We ran BEEF-vdW on ordered Pt₃Al₀.₂₅Ga₀.₇₅ (P4̄2m, tetragonal) (remark: doubtful: it includes the strain energy of another functional's geometry) and found that its ΔHf is -0.5 eV/atom.

We ran MACE-MPA-0 (machine-learned potential) on ZnAs₄ (P2₁/c, monoclinic) and found that its θD from the mean sound velocity is 233.1 K.

When PbSO (P213) is calculated with WC (remark: doubtful: it includes the strain energy of another functional's geometry), the energy relative to the composition-weighted average of PbO₂ and PbS₂ in their Pa3̄ forms is 243.3 meV per atom.

We ran HSE06 on an InAl₃AsSb₃(010) slab (Cm, monoclinic) (8.7 Å film) and found that its specific surface energy is 0.5 J/m².

We ran r²SCAN+D3(BJ) on a V_Ba× center (12-fold site) in Ba₂SrMg (P4mm, tetragonal) (32-atom cell) and found that its DOS within ~0.4 eV of EF is 1.280 states/eV per atom.

We ran r²SCAN on Au substituting for Nb in Nb3Te4 (P63/m) (8.33% Au) and found that its DOS within ~0.4 eV of EF is 0.402 states/eV per atom.

We ran GGA-PBEsol on a (010)-cut slab of TaWMo₂ (about 9 Å thick (on the ordered crystal's own axes), with Ru for the outermost Mo) and found that its average nearest-neighbour interatomic distance is 2.659 Å, its z_max − z_min of the atomic positions is 6.827 Å and its first-neighbor distance from a substitutional site to the film's host atoms is 2.585 Å.

When Ba₂In₅Al₂Ga (P4̄m2, tetragonal) is calculated with LDA (remark: doubtful: it includes the strain energy of another functional's geometry), the ΔHf is -0.4 eV/atom.

When MnCoPt4Ni8 (P-1) is calculated with MACE-MPA-0 (machine-learned potential), the bulk modulus is 210 GPa.

We ran HSE06 on a Ge_In center in BaCa₂Mg₂In₂ (R3̄m, rhombohedral) (1 in 8) (remark: doubtful: it includes the strain energy of another functional's geometry) and found that its substitutional energy is -0.3 eV.

We ran HSE06 on Al substituting for Ge (4-fold site) in LiLaGe2 (Pnma) (1 in 16) and found that its substitutional energy is 0.6 eV.

We ran HSE06 on KYSiSe₂S₂ (P2₁, monoclinic) and found that its theoretical density is 3.346 g/cm3, its average nearest-neighbour interatomic distance is 2.423 Å, its cell length a is 6.540 Å, its lattice parameter b is 6.766 Å, its lattice parameter c is 8.995 Å and its lattice angle β of the conventional cell is 109.4 deg.